At the WC level, the (001) facet of orthorhombic Ti2VGe6 [C222, No. 21] (slab thickness = 13.4 Å) shows a work function of 3.98 eV.

According to HSE, the (001) surface of Mg2La8In [C2/m] (22.8 Å film) has a work function of 2.96 eV.